Relaxed structures from a DFT study of Na on Cd's site at the perfect screw dislocation in CdTe (F-43m)

They can include metastable forms and reference structures, such as a clean host or a free molecule. Learned potentials proposed many of the starting structures, and made any amorphous part.

The defect in the dipole's cell (Cd287NaTe288), relaxed in r2SCAN:
576
Lattice="24.4714 -22.6404 2.3182 23.7863 22.6404 -2.3204 0 0 18.5481" pbc="T T T"
Cd 33.032 11.84 -0.887
Cd 30.35 8.054 -0.773
Cd 16.931 11.76 -0.844
Te 16.917 14.584 -0.791
Cd 22.298 7.982 -0.651
Te 22.301 10.819 -0.662
Te 30.353 10.893 -0.711
Te 27.677 7.096 -0.649
Cd 24.97 11.786 -0.617
Te 24.96 14.62 -0.469
Cd 19.578 15.529 -0.535
Cd 27.628 15.587 -0.511
Te 19.527 18.349 -0.208
Te 27.575 18.418 -0.225
Cd 22.179 19.314 -0.152
Te 2.274 -0.476 0.249
Cd 4.929 0.506 0.296
Cd 45.089 0.392 0.374
Cd 14.456 -3.308 0.492
Te 10.299 -0.441 0.52
Te 42.436 -0.592 0.552
Te 4.9 3.334 0.56
Cd 35.999 -6.951 0.806
Cd 39.763 4.19 0.832
Cd 7.564 4.293 0.756
Te 7.572 7.127 0.804
Te 39.737 7.036 1.007
Cd 37.104 0.415 1.055
Te 37.082 3.262 1.085
Cd 10.255 8.043 1.072
Cd 12.919 11.886 1.099
Te 12.945 3.25 1.291
Te 15.605 7.032 1.333
Cd 34.381 8.03 1.266
Cd 11.916 -6.968 1.417
Cd 12.92 0.414 1.406
Te 34.37 10.873 1.407
Cd 15.626 4.193 1.53
Te 31.7 7.111 1.53
Cd 18.283 7.966 1.541
Te 18.283 10.8 1.479
Te 9.246 -7.958 1.622
Cd 31.711 4.273 1.584
Cd 28.998 11.823 1.62
Te 11.935 -4.13 1.735
Te 20.993 3.253 1.732
Te 23.655 7.057 1.672
Cd 26.326 8.023 1.67
Te 26.327 10.861 1.694
Cd 20.952 11.757 1.653
Na 38.488 -3.153 1.778
Te 34.449 -0.458 1.819
Te 29.04 3.325 1.775
Cd 23.662 4.222 1.802
Te 20.942 14.589 1.779
Te 28.991 14.66 1.787
Te 18.357 -0.561 1.861
Cd 23.606 15.554 1.861
Cd 6.449 -3.238 1.99
Cd 21.019 0.42 1.987
Cd 29.087 0.495 2.037
Te 26.42 -0.474 2.087
Te 23.551 18.382 2.149
Cd 26.21 19.356 2.116
Te 23.891 -4.263 2.49
Cd 18.528 -3.346 2.527
Cd 26.555 -3.289 2.516
Te 46.512 -0.514 2.648
Te 6.281 -0.447 2.597
Cd 0.911 0.464 2.587
Te 31.95 -4.197 2.653
Cd 34.634 -3.243 2.661
Te 29.33 -7.984 2.843
Cd 23.954 -7.091 2.781
Te 15.874 -4.296 2.817
Cd 8.926 0.535 2.842
Te 21.326 -19.404 2.932
Cd 23.99 -18.43 2.853
Te 26.666 -11.782 2.95
Te 21.287 -8.056 2.862
Cd 41.057 0.406 2.943
Te 23.993 -15.59 2.978
Cd 26.661 -14.621 2.98
Cd 21.298 -10.892 2.991
Cd 29.339 -10.819 3.022
Cd 32.011 -7.032 2.966
Cd 18.628 -14.677 3.113
Cd 15.922 -7.119 3.119
Te 41.112 3.26 3.131
Te 8.922 3.359 3.085
Te 18.626 -11.837 3.165
Te 34.725 -11.758 3.23
Te 37.387 -7.921 3.195
Te 38.421 -0.499 3.349
Cd 38.399 8.009 3.349
Cd 35.736 4.231 3.432
Te 11.594 7.067 3.415
Te 14.251 10.864 3.446
Cd 13.257 -10.816 3.523
Cd 11.595 4.226 3.574
Te 35.721 7.078 3.565
Cd 14.265 8.025 3.621
Te 13.254 -7.974 3.692
Cd 33.034 11.842 3.748
Cd 40.049 -7.002 3.826
Cd 16.934 11.758 3.782
Te 16.929 14.586 3.819
Te 14.309 -0.655 3.852
Te 16.959 3.213 3.875
Te 33.064 3.342 3.894
Te 19.63 7.017 3.872
Cd 30.354 8.055 3.858
Te 30.355 10.894 3.923
Cd 7.88 -7.03 3.966
Cd 19.63 4.179 4.031
Te 27.68 7.098 3.985
Cd 22.3 7.983 3.983
Te 22.304 10.82 3.972
Cd 24.973 11.786 4.017
Cd 16.954 0.365 4.131
Cd 33.103 0.508 4.136
Te 25.019 3.295 4.13
Cd 27.689 4.262 4.087
Cd 19.591 15.519 4.105
Cd 27.632 15.589 4.124
Te 40.072 -4.215 4.173
Cd 10.46 -3.181 4.184
Te 24.964 14.621 4.166
Te 7.817 -4.19 4.269
Te 22.393 -0.51 4.332
Te 30.438 -0.449 4.372
Cd 25.058 0.465 4.382
Te 27.575 18.42 4.41
Cd 42.696 -3.371 4.508
Te 19.589 18.337 4.478
Cd 22.232 19.325 4.505
Cd 22.541 -3.32 4.79
Te 19.882 -4.295 4.86
Te 27.924 -4.22 4.855
Cd 30.595 -3.248 4.937
Te 2.276 -0.471 4.884
Cd 4.932 0.509 4.933
Cd 45.157 0.43 5.004
Te 25.31 -8.015 5.11
Cd 27.982 -7.05 5.145
Cd 14.455 -3.307 5.128
Te 25.357 -19.344 5.159
Cd 28.021 -18.372 5.199
Cd 19.942 -7.12 5.177
Te 36.096 -4.099 5.15
Te 42.514 -0.561 5.165
Te 10.299 -0.44 5.155
Te 4.901 3.337 5.196
Cd 19.994 -18.442 5.27
Te 28.022 -15.536 5.3
Cd 22.654 -14.65 5.303
Te 22.652 -11.812 5.308
Cd 25.323 -10.85 5.263
Te 33.387 -7.947 5.312
Te 19.983 -15.602 5.419
Cd 30.694 -14.574 5.427
Te 30.703 -11.737 5.353
Te 17.275 -8.06 5.429
Cd 7.565 4.295 5.392
Te 7.57 7.129 5.44
Cd 17.28 -10.897 5.495
Cd 33.384 -10.786 5.521
Cd 36.059 -6.93 5.483
Cd 39.773 4.221 5.474
Te 39.745 7.063 5.65
Cd 37.094 0.552 5.657
Cd 10.253 8.041 5.708
Cd 12.919 11.85 5.74
Te 14.598 -11.788 5.816
Te 37.07 3.369 5.766
Te 12.945 3.252 5.927
Cd 34.38 8.038 5.907
Cd 12.92 0.415 6.042
Te 15.603 7.034 5.963
Te 34.369 10.881 6.047
Cd 11.917 -6.966 6.054
Te 18.284 10.797 6.106
Cd 15.626 4.194 6.164
Cd 31.707 4.283 6.216
Te 31.699 7.12 6.167
Cd 18.283 7.963 6.175
Te 9.246 -7.956 6.257
Te 23.656 7.058 6.307
Cd 26.328 8.023 6.304
Te 26.329 10.86 6.329
Cd 20.956 11.746 6.291
Cd 29.001 11.822 6.255
Te 11.934 -4.129 6.371
Cd 38.656 -3.285 6.445
Te 20.993 3.252 6.366
Te 29.037 3.331 6.41
Cd 23.662 4.223 6.436
Te 20.95 14.578 6.418
Te 28.993 14.66 6.423
Te 18.355 -0.56 6.496
Te 34.466 -0.395 6.481
Cd 23.612 15.549 6.498
Cd 6.449 -3.239 6.625
Cd 21.017 0.42 6.62
Te 26.415 -0.471 6.72
Cd 29.077 0.502 6.666
Te 23.569 18.375 6.807
Cd 26.225 19.355 6.762
Te 23.896 -4.258 7.125
Cd 26.562 -3.285 7.147
Cd 18.525 -3.346 7.161
Te 6.281 -0.448 7.234
Cd 0.929 0.471 7.229
Te 31.97 -4.181 7.29
Cd 34.622 -3.16 7.341
Te 46.531 -0.507 7.293
Cd 23.959 -7.086 7.417
Cd 24.013 -18.41 7.492
Te 21.292 -8.05 7.499
Te 29.347 -7.97 7.48
Te 15.872 -4.296 7.453
Cd 41.084 0.352 7.511
Cd 8.925 0.533 7.478
Te 21.348 -19.375 7.57
Te 24.006 -15.573 7.616
Cd 26.675 -14.608 7.617
Te 26.679 -11.77 7.587
Cd 21.306 -10.885 7.629
Cd 32.029 -7.021 7.608
Cd 29.352 -10.807 7.658
Te 8.92 3.357 7.721
Cd 18.64 -14.663 7.752
Te 18.632 -11.826 7.804
Cd 15.922 -7.117 7.756
Te 38.436 -0.652 7.818
Te 41.094 3.209 7.756
Te 34.719 -11.759 7.865
Te 37.387 -7.953 7.859
Cd 38.401 8.016 7.993
Cd 35.708 4.274 8.114
Te 11.592 7.063 8.051
Te 14.254 10.847 8.087
Cd 13.257 -10.812 8.162
Cd 11.594 4.222 8.211
Te 35.714 7.108 8.222
Te 13.253 -7.97 8.331
Cd 14.267 8.009 8.26
Cd 40.061 -7.102 8.447
Cd 16.937 11.74 8.414
Cd 33.033 11.842 8.39
Te 14.309 -0.656 8.489
Te 16.959 3.21 8.509
Te 33.042 3.364 8.542
Te 19.632 7.008 8.503
Cd 30.352 8.058 8.497
Te 16.936 14.57 8.456
Cd 7.883 -7.031 8.603
Te 27.678 7.1 8.622
Cd 22.302 7.976 8.621
Te 22.307 10.813 8.61
Te 30.354 10.896 8.562
Cd 19.631 4.171 8.667
Cd 27.684 4.265 8.722
Cd 24.976 11.781 8.655
Cd 19.598 15.516 8.739
Te 40.01 -4.288 8.797
Cd 10.46 -3.182 8.821
Cd 16.954 0.362 8.768
Cd 33.063 0.534 8.779
Te 25.015 3.297 8.767
Te 24.968 14.615 8.803
Cd 27.635 15.585 8.761
Te 7.817 -4.191 8.905
Te 22.387 -0.508 8.968
Te 30.413 -0.445 9.007
Cd 25.051 0.467 9.015
Cd 42.659 -3.352 9.104
Te 19.543 18.337 9.086
Te 27.582 18.415 9.055
Cd 22.196 19.315 9.136
Cd 22.533 -3.319 9.419
Te 19.876 -4.295 9.494
Te 27.923 -4.22 9.487
Te 2.28 -0.474 9.529
Cd 30.594 -3.244 9.57
Cd 45.145 0.415 9.638
Cd 4.935 0.507 9.573
Te 25.311 -8.017 9.745
Te 25.364 -19.339 9.8
Cd 28.027 -18.369 9.838
Cd 19.94 -7.12 9.813
Cd 27.982 -7.051 9.78
Te 36.064 -4.115 9.813
Cd 14.456 -3.308 9.766
Te 42.486 -0.565 9.788
Te 10.297 -0.442 9.793
Te 4.901 3.334 9.836
Cd 19.975 -18.464 9.905
Te 28.024 -15.534 9.938
Cd 22.647 -14.659 9.941
Te 22.651 -11.819 9.945
Cd 25.322 -10.854 9.899
Te 30.703 -11.737 9.991
Te 33.383 -7.952 9.957
Cd 7.564 4.289 10.03
Te 19.976 -15.621 10.055
Cd 30.695 -14.574 10.065
Cd 17.28 -10.895 10.134
Te 17.273 -8.06 10.067
Cd 36.056 -6.949 10.14
Cd 39.758 4.18 10.099
Te 7.567 7.123 10.078
Cd 33.384 -10.792 10.162
Cd 37.066 0.406 10.241
Te 39.735 7.025 10.282
Cd 10.251 8.03 10.345
Te 37.075 3.248 10.361
Cd 12.918 11.827 10.381
Te 14.597 -11.783 10.456
Te 12.944 3.246 10.563
Te 15.605 7.022 10.601
Cd 34.372 8.047 10.568
Cd 11.917 -6.966 10.693
Cd 12.918 0.411 10.679
Te 18.292 10.777 10.733
Te 34.367 10.886 10.693
Cd 15.626 4.183 10.802
Te 31.691 7.128 10.812
Cd 18.287 7.944 10.809
Te 9.246 -7.955 10.897
Cd 31.689 4.293 10.868
Te 23.654 7.055 10.947
Cd 26.325 8.02 10.945
Cd 20.957 11.745 10.926
Cd 28.999 11.82 10.896
Te 11.934 -4.129 11.009
Te 20.991 3.252 11.007
Te 29.024 3.334 11.049
Te 26.327 10.858 10.97
Cd 38.576 -3.309 11.103
Te 18.355 -0.56 11.135
Te 34.43 -0.443 11.095
Cd 23.661 4.219 11.077
Te 20.953 14.576 11.051
Te 28.992 14.657 11.064
Cd 23.615 15.547 11.132
Cd 6.455 -3.241 11.265
Cd 21.018 0.42 11.262
Cd 29.058 0.507 11.305
Te 26.399 -0.473 11.355
Te 23.555 18.373 11.433
Cd 26.213 19.351 11.395
Te 23.876 -4.267 11.755
Cd 18.527 -3.346 11.801
Cd 26.535 -3.289 11.765
Te 31.942 -4.196 11.926
Te 6.279 -0.451 11.875
Te 46.511 -0.516 11.932
Cd 0.913 0.46 11.868
Cd 23.95 -7.095 12.05
Cd 34.597 -3.198 12.021
Cd 24.001 -18.42 12.128
Te 21.284 -8.06 12.134
Te 29.335 -7.981 12.118
Te 15.874 -4.296 12.091
Cd 8.924 0.528 12.117
Te 21.335 -19.389 12.206
Te 26.671 -11.779 12.224
Cd 41.073 0.341 12.156
Te 23.997 -15.583 12.254
Cd 26.667 -14.617 12.254
Cd 21.296 -10.896 12.264
Cd 29.344 -10.818 12.296
Cd 32.015 -7.033 12.252
Cd 18.627 -14.683 12.387
Te 18.624 -11.844 12.44
Cd 15.922 -7.118 12.395
Te 38.427 -0.673 12.446
Te 41.084 3.197 12.392
Te 8.918 3.351 12.359
Te 34.715 -11.771 12.504
Te 37.385 -7.977 12.501
Cd 38.395 7.993 12.625
Cd 35.73 4.201 12.716
Te 11.589 7.052 12.688
Te 14.253 10.827 12.726
Cd 13.256 -10.813 12.804
Cd 11.592 4.212 12.849
Te 35.719 7.05 12.846
Cd 14.265 7.992 12.897
Te 13.253 -7.971 12.97
Cd 16.943 11.698 13.043
Cd 33.029 11.845 13.034
Cd 40.056 -7.124 13.084
Te 14.309 -0.656 13.127
Cd 30.345 8.058 13.143
Te 16.958 14.521 13.06
Cd 7.881 -7.032 13.242
Te 16.959 3.21 13.15
Te 33.046 3.348 13.17
Te 19.626 7.014 13.15
Te 30.351 10.896 13.203
Cd 19.63 4.176 13.308
Te 27.674 7.097 13.264
Cd 22.298 7.978 13.26
Te 22.301 10.815 13.25
Cd 24.971 11.782 13.294
Te 39.995 -4.312 13.393
Cd 16.955 0.362 13.408
Cd 33.06 0.521 13.407
Te 25.013 3.292 13.408
Cd 27.681 4.261 13.37
Te 24.962 14.617 13.444
Cd 19.598 15.52 13.372
Cd 27.63 15.584 13.4
Te 7.82 -4.192 13.546
Cd 10.462 -3.183 13.46
Te 22.389 -0.513 13.609
Te 30.401 -0.447 13.635
Cd 42.642 -3.366 13.74
Cd 25.053 0.461 13.662
Te 19.539 18.335 13.716
Te 27.576 18.415 13.688
Cd 22.188 19.312 13.767
Te 19.878 -4.3 14.134
Te 27.868 -4.236 14.111
Cd 22.537 -3.324 14.063
Cd 30.522 -3.249 14.172
Te 2.269 -0.478 14.167
Cd 4.925 0.501 14.21
Cd 45.122 0.402 14.281
Te 25.352 -19.349 14.436
Te 25.293 -8.029 14.381
Cd 27.963 -7.065 14.413
Te 36.052 -4.137 14.445
Cd 14.457 -3.308 14.404
Te 42.463 -0.579 14.436
Te 10.299 -0.442 14.431
Cd 19.966 -18.475 14.543
Cd 28.017 -18.378 14.475
Cd 25.31 -10.865 14.535
Cd 19.938 -7.126 14.451
Te 4.894 3.328 14.472
Te 28.016 -15.543 14.575
Cd 22.636 -14.669 14.578
Te 22.64 -11.829 14.581
Te 30.695 -11.749 14.628
Te 33.377 -7.966 14.593
Te 19.966 -15.632 14.692
Cd 30.688 -14.585 14.703
Te 17.271 -8.07 14.704
Cd 39.751 4.163 14.742
Cd 7.558 4.281 14.666
Te 7.561 7.114 14.715
Cd 17.276 -10.907 14.77
Cd 33.377 -10.805 14.801
Cd 36.055 -6.971 14.785
Cd 37.045 0.36 14.918
Te 39.73 7.011 14.918
Te 37.074 3.21 14.995
Cd 10.245 8.017 14.982
Cd 12.907 11.808 15.016
Te 14.594 -11.804 15.091
Te 12.945 3.247 15.203
Te 15.603 7.028 15.246
Cd 34.38 8.023 15.185
Cd 11.916 -6.966 15.332
Cd 12.92 0.412 15.318
Te 34.369 10.867 15.322
Cd 15.626 4.189 15.442
Te 31.696 7.115 15.445
Te 18.278 10.796 15.396
Te 9.245 -7.954 15.537
Cd 31.7 4.278 15.504
Cd 18.281 7.963 15.456
Cd 28.995 11.822 15.535
Te 11.936 -4.129 15.648
Te 20.991 3.251 15.645
Te 23.652 7.055 15.585
Cd 26.322 8.022 15.585
Te 26.324 10.859 15.607
Cd 20.949 11.75 15.565
Te 34.402 -0.496 15.71
Te 29.032 3.324 15.689
Cd 23.661 4.22 15.717
Te 20.939 14.581 15.695
Te 28.99 14.659 15.701
Cd 38.583 -3.393 15.762
Te 18.356 -0.562 15.773
Cd 23.602 15.549 15.772
Cd 6.45 -3.241 15.901
Cd 21.019 0.418 15.901
Te 26.41 -0.477 15.999
Cd 29.074 0.494 15.954
Cd 26.21 19.352 16.03
Te 23.551 18.375 16.065
Te 23.884 -4.268 16.4
Cd 18.528 -3.348 16.438
Cd 26.548 -3.293 16.426
Te 31.835 -4.232 16.521
Te 6.28 -0.45 16.51
Cd 0.898 0.456 16.506
Cd 34.483 -3.281 16.618
Te 46.496 -0.521 16.574
Cd 23.948 -7.096 16.691
Te 15.874 -4.299 16.728
Te 21.324 -19.4 16.844
Cd 23.99 -18.43 16.765
Te 21.282 -8.064 16.773
Te 29.306 -8.002 16.751
Cd 41.05 0.328 16.818
Cd 8.925 0.531 16.754
Te 23.987 -15.593 16.89
Cd 26.657 -14.629 16.891
Te 26.656 -11.792 16.86
Cd 21.293 -10.9 16.903
Cd 29.329 -10.836 16.932
Cd 31.986 -7.06 16.878
Cd 43.748 4.163 16.864
Cd 18.62 -14.692 17.025
Cd 15.921 -7.121 17.03
Te 41.082 3.19 17.036
Te 8.919 3.355 16.997
Te 18.621 -11.851 17.077
Te 34.706 -11.787 17.141
Te 37.39 -8.009 17.129
Te 38.419 -0.709 17.12
Cd 35.733 4.204 17.339
Te 11.591 7.06 17.328
Cd 38.396 7.996 17.257
Cd 13.255 -10.82 17.435
Te 14.252 10.849 17.372
Cd 11.593 4.22 17.487
Te 35.721 7.052 17.476
Cd 14.265 8.012 17.54
Te 13.253 -7.978 17.605
Cd 40.089 -7.171 17.675
Te 14.31 -0.656 17.765
Te 16.959 3.211 17.788
Te 33.058 3.33 17.803
Te 19.628 7.015 17.786
Cd 7.879 -7.029 17.881
Cd 19.63 4.177 17.944
Te 39.981 -4.414 17.992
Cd 16.955 0.363 18.044
Cd 33.093 0.498 18.042
Te 25.018 3.293 18.044
Cd 27.687 4.26 18.005
Cd 10.461 -3.182 18.097
Te 7.817 -4.189 18.183
Te 22.393 -0.512 18.247
Te 30.428 -0.46 18.282
Cd 25.058 0.462 18.299
Cd 42.565 -3.392 18.358
Cd 22.538 -3.323 18.702
Te 19.88 -4.298 18.772
Te 27.904 -4.229 18.768
Te 35.939 -4.165 18.92
Cd 30.578 -3.261 18.853
Te 25.298 -8.026 19.02
Te 25.348 -19.353 19.072
Cd 28.013 -18.384 19.112
Cd 19.939 -7.124 19.088
Cd 27.969 -7.059 19.057
Te 28.01 -15.549 19.212
Cd 22.636 -14.669 19.216
Te 22.641 -11.828 19.219
Cd 25.311 -10.863 19.175
Te 33.342 -7.994 19.219
Te 19.966 -15.633 19.33
Cd 30.682 -14.595 19.341
Te 30.682 -11.761 19.265
Te 17.272 -8.067 19.34
Cd 17.276 -10.903 19.405
Cd 33.364 -10.825 19.438
Te 14.595 -11.8 19.725
